Computed values

At the PET-OMat-S (machine-learned potential) level, AlCuSiSe4 (I-4, #82) ((001)-plane biaxial strain: -1.5%) (remark: without LO-TO splitting) shows a maximum zone-center phonon frequency (no LO-TO splitting) of 409 cm^-1. According to PET-OMat-S (machine-learned potential), LaF3 (Pnma, #62) (uniaxial [100] strain of -0.5%) (remark: without LO-TO splitting) has a maximum zone-center phonon frequency (no LO-TO splitting) of 435 cm^-1. According to MACE-MPA-0 (machine-learned potential), LaYAl2O6 (P-3m1) (remark: without LO-TO splitting) has a maximum zone-center phonon frequency (no LO-TO splitting) of 840 cm^-1. According to DFT (PBEsol), tetragonal Cu2S (uniaxial [110] strain of +0.5%) (remark: without LO-TO splitting) has a maximum zone-center phonon frequency (no LO-TO splitting) of 340 cm^-1.